{"compound": "surface-hydroxylated m-HfO2(001) (7.6 OH_br/nm²)", "system": "Cl atom (bonded to Si; one of 2 alike) of intact adsorbed SiCl4, areal coverage of 0.95 per square nanometer", "method": "r2SCAN ΔSCF on r2SCAN+rVV10 geometries", "remark": "not checked against measurements", "core-level Cl 2p3/2 binding-energy shift (relative to Cl bonded to Si in gaseous SiCl4) [eV]": -1.79, "initial-state part of the Cl 2p3/2 shift (relative to Cl bonded to Si in gaseous SiCl4) [eV]": -0.56, "final-state (screening) part of the Cl 2p3/2 shift (relative to Cl bonded to Si in gaseous SiCl4) [eV]": -1.23}
{"compound": "wurtzite (B4) ZnO with a bare (10-10) surface", "system": "Cl atom (in BCl2; bonded to B, and to Zn of the surface) of reacted BCl3 (split into BCl2 (on O and Zn) and Cl (on Zn)), areal coverage of 0.75 per square nanometer", "method": "r2SCAN ΔSCF on r2SCAN+rVV10 geometries", "remark": "not checked against measurements; other products may be lower", "core-level Cl 2p3/2 binding-energy shift (relative to Cl bonded to B in gaseous BCl3) [eV]": -0.87, "initial-state part of the Cl 2p3/2 shift (relative to Cl bonded to B in gaseous BCl3) [eV]": 0.68, "final-state (screening) part of the Cl 2p3/2 shift (relative to Cl bonded to B in gaseous BCl3) [eV]": -1.55}
{"compound": "β-Si3N4 (0001) surface without adsorbates", "system": "Cl atom (in Cl2HSi; bonded to Si, and to Si of the surface) of reacted SiHCl3 (split into Cl2HSi (on N and Si) and Cl (on Si)), areal coverage of 0.67 per square nanometer", "method": "r2SCAN ΔSCF on r2SCAN+rVV10 geometries", "remark": "not checked against measurements; the surface is metastable, as it has a lower form; other products may be lower", "core-level Cl 2p3/2 binding-energy shift (relative to Cl bonded to Si in gaseous SiHCl3) [eV]": -0.09, "initial-state part of the Cl 2p3/2 shift (relative to Cl bonded to Si in gaseous SiHCl3) [eV]": 1.61, "final-state (screening) part of the Cl 2p3/2 shift (relative to Cl bonded to Si in gaseous SiHCl3) [eV]": -1.70}
{"compound": "(2×2) phase of fcc-site O on Ir(111) at 1/4 ML coverage", "system": "Cl atom (bonded to Ir of the surface) of reacted TaCl5 (split into Cl4Ta (on Ir and O) and Cl (on Ir)), areal coverage of 0.98 per square nanometer", "method": "RPBE ΔSCF on r2SCAN+rVV10 geometries", "remark": "not checked against measurements; other products may be lower", "core-level Cl 2p3/2 binding-energy shift (relative to Cl bonded to Ta in gaseous TaCl5, a mean over 5 such atoms, after adding the adsorbate-free surface's work function) [eV]": -3.46}